Computed values

When orthorhombic MgHg$_3$Se$_2$Te$_2$ [Cmm2] is calculated with r2SCAN0 (remark: doubtful), the optical constant k at λ = 589 nm is 0.507.